crystal & space group & functional & net spin moment [μB/atom] \\
\hline
Rb2CuAs & Cmcm & r2SCAN+rVV10 & 0.00 \\
SrBiMgSbO$_{6}$ & R3, #146 & r2SCAN+rVV10 & 0.00 \\